Calculated properties

ZnTe [F-43m], Mn at an interstitial site / HSE (remark: the guest may have taken a host atom's site) / nearest-neighbour Mn–Zn distance, charge state +1: 2.55 angstrom / nearest-neighbour Mn–Zn distance, charge state 0: 2.57 angstrom